{"formula": "gamma′-Ni3Al(110) slab", "case": "top layer NiAl, then 2 Ni", "xc": "r2SCAN", "electron work function [eV]": 4.27}